{"compound": "hexagonal La2O3", "space_group": "P-3m1", "system": "Ga on La's site", "method": "r²SCAN", "Bader charge of the Ga atom in charge state +2 [e]": 1.89, "Bader charge of the Ga atom in charge state 0 [e]": 1.89, "Bader charge of the Ga atom in charge state -2 [e]": 0.70}
{"compound": "GaMe3 adsorbed on β-Si3N4(0001) with 6.0 Si-H and 6.0 NH per nm²", "system": "coverage 0.67 per nm², intact", "method": "RPBE-D3//r²SCAN+rVV10", "remark": "not checked against measurements", "energy of adsorption, negative when adsorption is favorable [eV]": -0.65}
{"compound": "RuSi", "space_group": "Pm-3m", "system": "free-standing 1.44 nm thick (110) film, 7 atomic layers, 300 K, current along [001]", "method": "PBEsol + non-self-consistent spin-orbit coupling on rescaled r²SCAN geometries", "remark": "not checked against measurements", "Sharvin conductance per width GSh/W at a Fermi-level offset of -0.2 eV [G₀/nm]": 13.2, "Sharvin conductance per width GSh/W at a Fermi-level offset of -0.1 eV [G₀/nm]": 13.3, "Sharvin conductance per width GSh/W at a Fermi-level offset of +0.1 eV [G₀/nm]": 12.0, "Sharvin conductance per width GSh/W at a Fermi-level offset of +0.2 eV [G₀/nm]": 11.7}
{"compound": "GeSe2 (amorphous)", "system": "reaction Ge-Se + NH3 → Ge-NH2 + H-Se of one molecule with one Ge-Se bond, one site chosen for a low-lying TS, d(Ge–Se) = 2.4 Å, ∠Ge–Se–Ge = 79°, 4 Se on the attacked Ge, 2 Ge on the leaving Se", "method": "PBE0-D3(BJ) on r²SCAN+rVV10 geometries", "remark": "a learned potential made the glass", "calculated gamma-point energy gap of the simulation cell before exposure to the molecule [eV]": 2.39, "calculated cell bandgap at the Γ point with the molecule adjacent, prior to reaction [eV]": 2.37, "calculated cell bandgap at the Γ point after the reaction [eV]": 2.39}
{"compound": "the reaction Cu(P(CH3)3)Cp(g) + 23/2 O3(g) → Cu(s) + P(CH3)3(g) + 4 CO2(g) + CO(g) + 23/2 O2(g) + 5/2 H2O(g)", "method": "rev-vdW-DF2", "remark": "this method missed its lab check, putting depositions too far uphill", "reaction energy without zero-point or thermal corrections [eV]": -38.66, "Gibbs reaction energy at 200 °C, all gases at 1 bar each [eV]": -43.65, "Gibbs reaction energy at 300 °C, all gases at 1 bar each [eV]": -44.72, "Gibbs reaction energy at 400 °C, all gases at 1 bar each [eV]": -45.77}
{"compound": "C_N near the Al2O3/GaN(0001) interface", "system": "N-face GaN(000-1)/Al2O3, interface no. 2, 6.1 Å on the GaN side", "method": "r²SCAN", "remark": "one site in one model; the same calculation in HSE06 missed its lab check", "energy of the 0/-1 transition level relative to the valence-band edge of GaN [eV]": 0.43}
{"compound": "hafnon (HfSiO4)", "system": "substitutional Sn impurity at the Hf site (Sn_{Hf}), M_tot = 1 μ_B at q = +1, M_tot = 0 μ_B at q = 0", "method": "HISS", "configuration-coordinate difference ΔQ between the q = +1 and q = 0 equilibrium geometries [amu^½ Å]": 3.58, "maximum ionic displacement between the +1 and 0 charge states [Å]": 0.34}
{"compound": "α-cristobalite SiO2(101) at a hydroxyl coverage of 4.9 nm⁻² (one OH per silanol Si)", "system": "reaction O-H* + SiMe(OMe)3 + MeNH2 → O-SiMe(OMe)2* + MeOH + MeNH2 (first ligand exchange), A_cell = 1.63 nm²", "method": "r²SCAN+rVV10", "remark": "not checked against measurements", "co-adsorption energy of both molecules before reaction, negative if bound [eV]": -1.85, "energy of the separated products relative to the separated reactants [eV]": -0.58, "energy of reaction ΔEr at the most favourable site studied (reactants and products both separated) [eV]": -0.83, "reaction energy from isolated reactants to adsorbed products (before desorption) [eV]": -1.78, "energy of desorption of both gaseous products [eV]": 1.20}
{"compound": "amorphous gallium zinc oxide with an atomic Ga:Zn ratio of 2:1", "system": "Ga atom (bonded to 4 O; 3.69 Å from the defect) at interstitial H (charge -1; as H on metal; nearest metals Ga at 1.6 Å, Zn at 1.8 Å, Ga at 2.9 Å, Ga at 3.2 Å and Zn at 3.2 Å)", "method": "LAK on r²SCAN geometries", "remark": "such values missed their lab check; a learned potential made the glass; usually not the lowest form at this charge", "nuclear quadrupole coupling constant C_Q of ⁷¹Ga [MHz]": 15.4}
{"compound": "three-coordinate Ge site (all three neighbors Si) close to the interface in SiO2-covered unstrained Si0.75Ge0.25(001)", "system": "0.5 Å into the Si0.75Ge0.25 from interface 2, total charge 0, reaction: Ge• + H2O → Ge-OH + H", "method": "LC-ωPBE", "remark": "one path at one site in one model; the released atom ends up bonded, not free; an end point may not be fully relaxed; not checked against measurements", "energy of the transition state relative to the final state [eV]": 0.91}
{"compound": "α-quartz GeO2", "space_group": "P3_121", "system": "oxygen divacancy (Vac_{O}–Vac_{O}), charge 0, atom: O with 2 Ge at 1.74 to 1.77 Å, 2.8 Å from the defect", "method": "PBEsol ΔSCF on r²SCAN geometries", "remark": "such values missed their lab check", "O 1s binding energy shift with respect to the pristine bulk [eV]": -0.31}
{"compound": "SiH2Cl2* dissociation into SiHCl2* and H* on Si-terminated CoSi2(111) with 5.4 preadsorbed Co atoms per nm²", "system": "slab cell with a surface area of 1.12 nm²", "method": "r²SCAN+rVV10//rev-vdW-DF2", "remark": "the same calculation in rev-vdW-DF2 missed its lab check on clean surfaces' barriers; may include the slab's own magnetism; it binds differently on the clean surface; the clean surface's value is doubtful", "transition-state energy relative to that on the clean surface, both referenced to the gas phase [eV]": -2.34}
{"compound": "rhombohedral AlLaO3", "system": "Al vacancy defect (Vac_{Al}), M_tot = 1 μ_B at q = 0, M_tot = 0 μ_B at q = -1", "method": "HSE", "remark": "the same atoms are lower as another defect; one charge is never the lowest (negative U); such barriers missed their lab check, and real ones can be far lower", "height of the crossing point above the initial-state minimum in the configuration coordinate diagram, electron capture at q = 0 [eV]": 2.12}
{"compound": "polar Pca2₁ HfO2 containing Al on 12.5% of cation sites together with compensating O-site vacancies on 3.12% of O sites", "system": "coherent with the (111) plane of the polar phase at 0% biaxial strain, in its own most stable orientation, one SQS supercell (Hf28Al4O62)", "method": "r²SCAN+rVV10", "remark": "not checked against measurements", "shortest cell edge in the pseudocubic setting [Å]": 4.965, "intermediate pseudocubic lattice constant [Å]": 5.020, "longest pseudocubic lattice constant [Å]": 5.246}
{"compound": "interstitial N near the interface of Si4O5N2 on Si(001)", "system": "1.5 Å into the Si from interface 2, bonded to 3 Si at charge +1, bonded to 2 Si at charge -1, Fermi level at the VBM of Si, against N2 molecules", "method": "r²SCAN", "remark": "one site in one model; includes a wider rearrangement of the stack; the defect moves or rebonds away from this site; not checked against measurements", "defect formation energy E_f for q = +1 [eV]": -0.46}
{"compound": "InGaZnO4 (amorphous)", "system": "one N2 molecule, at the minimum-energy site of one simulation cell, centre 2.12 Å from the closest atom of the guest-free glass, closest contact N···Zn = 2.06 Å", "method": "PBE0-D3(BJ) on r²SCAN+rVV10 geometries", "remark": "not checked against measurements; a learned potential made the glass; bonds of the glass change", "incorporation energy relative to the isolated gas species (negative if bound) [eV]": 1.25}
{"compound": "Zn2SnO4 (P4122) with In on 6.25% of the Zn sites (1.5×10²¹ cm⁻³)", "system": "periodic array of neutral dopants, site beside 6 O, at the undoped r2SCAN lattice, site symmetry 2, no spin-orbit coupling", "method": "HSE06 on r²SCAN geometries", "remark": "not checked against measurements", "calculated host bandgap before doping [eV]": 3.226}
{"compound": "α-Al2O3", "space_group": "R-3c", "system": "Ta at an interstitial site (Ta_{i}), total magnetic moment 1 μB for q = 0 and 2 μB for q = -1, metastable configuration at q = 0", "method": "DD-r²SCAN", "remark": "one charge is never the lowest (negative U); the spin is unsure; such values missed their lab check", "vertical optical ionization energy, electron to the conduction band, initial charge state -1 [eV]": 4.06, "Eem for hole capture at q = -1 (vertical, if radiative) [eV]": 6.09}
{"compound": "oxygen interstitial defect in amorphous In-Ga-Zn oxide of metal composition In:Ga:Zn = 2:1:2", "system": "site whose relaxed geometry at charge 0 is a peroxide anion, cation neighbors Zn at 1.94 and 1.95 Å for one O, Ga at 1.90 Å and Zn at 2.10 Å for its partner", "method": "HSE", "remark": "a learned potential made the glass; not checked against measurements, and a related check on crystals missed; a single hole may be bound too weakly; one site in one model; includes a lasting rearrangement of the glass; a lower form of another sort isn't counted", "trap depth Ec − Et (−/0) [eV]": 0.13}
{"compound": "MoOBr3* → MoBr3* + O* on the Si-terminated (10-11) surface of hexagonal MoSi2", "method": "harmonic transition-state theory on RPBE//rev-vdW-DF2", "remark": "the surface itself rearranges; further bonds break past the saddle", "log10 kf(200 °C) in s⁻¹": 6.9, "log10 kf(300 °C) in s⁻¹": 8.0, "log10 kf(400 °C) in s⁻¹": 8.7, "log10 of the reverse reaction rate per site in s⁻¹ at unit coverages and 300 °C": 5.7}
{"compound": "Ti diffusion along the coincidence interface of Ru(0001) with Si-terminated 3C-SiC(111)", "system": "matched at 4:3 surface cells, rotated by 30°, SiC strained by 1.4% and 1.4%", "method": "GGA-PBEsol", "remark": "the same calculation in r2SCAN missed its lab check; an idealized interface", "Em of the Ti–vacancy complex on Ru sites, ∥ [2-1-10] [eV]": 2.52, "Em of the Ti–vacancy complex on Ru sites, ∥ [01-10] [eV]": 2.52, "Ti interstitial(cy) migration barrier along [2-1-10] [eV]": 1.80, "Ti interstitial(cy) migration barrier along [01-10] [eV]": 1.80}
{"compound": "amorphous oxide with a metal composition of In:Ga:Zn = 1:3:6", "system": "Zn atom (bonded to 3 O and 1 H; to 3 O without the defect; 1.79 Å from the defect) at an O vacancy with one H 2.9 Å away (charge -1; as H on metal; the missing O was bonded to 1 Ga and 3 Zn; the metals nearest to the vacant site are Zn at 1.7 Å, Ga at 1.7 Å, Zn at 1.7 Å, Zn at 2.6 Å and Zn at 2.9 Å)", "method": "r²SCAN", "remark": "not checked against measurements; a learned potential made the glass; metals trap two of the electrons, and in HSE06 such forms are almost never as stable as charge +1; without the cell's charged background, about 0.2 eV higher per unit of positive charge; with the core hole its sign may differ", "initial-state chemical shift of the Zn 1s binding energy from its mean in the defect-free film [eV]": 0.18, "initial-state chemical shift of the Zn 1s XPS binding energy from the same atom's defect-free value [eV]": -0.65}
{"compound": "wurtzite ZnO with Al on 4.17% of the cation sites and compensating vacancies on 2.08% of the cation sites", "system": "stress-free, one quasi-random Zn45Al2O48 cell", "method": "r²SCAN+rVV10", "average Born effective charge of Zn perpendicular to the c axis [e]": 2.07, "average Born effective charge of Zn along the c axis [e]": 2.13, "average Born effective charge of Al perpendicular to the c axis [e]": 2.61, "average Born effective charge of Al along the c axis [e]": 2.76, "average Born effective charge of O perpendicular to the c axis [e]": -2.05, "average Born effective charge of O along the c axis [e]": -2.11}
{"compound": "ZrAl3", "space_group": "I4/mmm", "system": "freestanding (001) thin film (t = 3.66 nm), D0_23, 25 layers, both faces aluminum-terminated, cutting plane 2.14 Å above the next aluminum/zirconium layer", "method": "RPBE on rescaled r²SCAN geometries", "remark": "not checked against measurements", "excess energy with respect to bulk at 0 K with metallic aluminum as the reference for surplus atoms [eV atom⁻¹]": 0.072, "E_excess/A_nominal at 0 K (surplus atoms vs. metallic Al) [J/m²]": 1.21}
{"compound": "monoclinic HfO2", "system": "Fe at an interstitial site (Fe_{i}), defect charge +2, spin moment 2 μB, concentration 1·10²⁰ cm⁻³, neglecting scattering by free electrons and holes", "method": "r²SCAN + T-matrix and Boltzmann transport", "remark": "this method missed its lab check on dopants that give free carriers; the defect's scattering is probably a little low; leaves out scattering by the defect's spin or reorientation; the host's anharmonic force constants fit less well than usual", "average phonon-defect relaxation rate 1/τ at 1.5 THz, force-constant change only [ns⁻¹]": 3.7, "average phonon-defect relaxation rate 1/τ at 2 THz, force-constant change only [ns⁻¹]": 9.4, "average phonon-defect relaxation rate 1/τ at 3 THz, force-constant change only [ns⁻¹]": 42, "average phonon-defect relaxation rate 1/τ at 4 THz, force-constant change only [ns⁻¹]": 71, "average phonon-defect relaxation rate 1/τ at 6 THz, force-constant change only [ns⁻¹]": 110, "average phonon-defect relaxation rate 1/τ at 8 THz, force-constant change only [ns⁻¹]": 96}
{"compound": "intermediate of the gas-phase oxidative addition Rh(MeCp) + GeH4 → RhH(GeH3)(MeCp)", "system": "triplet spin state, new bonds formed and old bonds not yet broken", "method": "ωB97X-D3(BJ)", "entropy change from the isolated reactants at 298 K and 1 bar [J/(mol K)]": -133.8, "Hirshfeld partial charge summed over the first reactant's atoms [e]": 0.11, "total spin population on the atoms of the first reactant": 1.86}
{"compound": "initially bare Al(111), then modified (added Cl: 7.3 per nm²)", "system": "recoil ejection of AlCl2 from the surface, kick along the outward normal to the group AlCl2 as a whole, which has 2 Al-Cl bonds to the surface and whose Al lies 2.07 Å below the highest atom, 0.83 nm² cell at 0 K", "method": "RPBE on r²SCAN geometries", "remark": "the same calculation in r2SCAN missed its lab check on differences between elements' cohesive energies", "ΔE for removal of neutral AlCl2 to infinity (all atoms frozen) [eV]": 3.37}
{"compound": "an extra W atom in amorphous Si3N4", "system": "mean over cells' lowest sites", "method": "r²SCAN+rVV10 on r²SCAN geometries", "remark": "not checked against measurements; a learned potential made the glass; the guest binds to a flaw of the glass in some cells", "trap level Et − Ev (3+/4+) [eV]": 0.09, "trap level Et − Ev (2+/3+) [eV]": 0.49, "trap level Et − Ev (+/2+) [eV]": 1.27, "trap level Et − Ev (0/+) [eV]": 1.44}
{"compound": "amorphous In-Ga-Zn oxide (In:Ga:Zn = 2:1:3)", "system": "O atom (bonded to 1 Ga and 4 Zn; 2.95 Å from the defect) at an O vacancy (charge +2; the missing O was bonded to 1 In, 1 Ga and 2 Zn; nearest metals Zn at 2.1 Å, Zn at 2.3 Å, In at 2.4 Å, Ga at 2.4 Å and Zn at 3.3 Å)", "method": "r²SCAN", "remark": "not checked against measurements; a learned potential made the glass; without the cell's charged background, about 0.2 eV higher per unit of positive charge; with the core hole its sign may differ", "initial-state chemical shift of the O 1s binding energy from its mean in the defect-free film [eV]": 0.19, "initial-state chemical shift of the O 1s XPS binding energy from the same atom's defect-free value [eV]": 0.34}
{"compound": "V_Ge near the Al2O3/Ge(001) interface", "system": "in Ge, 4.7 Å from interface 1 (upper Ge(001) face in contact with Al2O3), site coordinated by 4 Ge", "method": "HSE", "remark": "one site in one model; one charge is only metastable; not converged with the cell's size; this method missed its lab check; includes rebonding", "configuration-coordinate difference ΔQ between the 0 and -2 charge states [amu^½ Å]": 9.1}
{"compound": "substrate-free Hf0.5Zr0.5O2 film with a thickness of 6 cation layers, cut parallel to the (100) plane of the polar Pca21 crystal", "system": "spontaneous polarization along c, Hf and Zr on alternating atomic planes, 2:1 F-for-O exchange, 2 O replaced per 26 Å² of each surface", "method": "r²SCAN+rVV10", "remark": "not checked against measurements; the bare film is only metastable", "ΔE per O → 2 F exchange vs. the bare slab (HF in, H2O out, negative if favorable) [eV]": -2.358, "change in ionization potential relative to the bare film (from the bulk VBM, averaged over both surfaces) [eV]": 1.53}
{"compound": "clean GaN(10-10)", "system": "O atom (bonded to C, and to Ga of the surface) of intact adsorbed hexafluoroacetylacetone (enol), θ = 1.01 nm⁻²", "method": "r²SCAN ΔSCF on r²SCAN+rVV10 geometries", "remark": "its lab check passed, but had no case like this; at best metastable, as a reacted form is lower", "BE(O 1s) relative to E_vac of the surface prior to adsorption (single-line experimental calibration) [eV]": 537.17}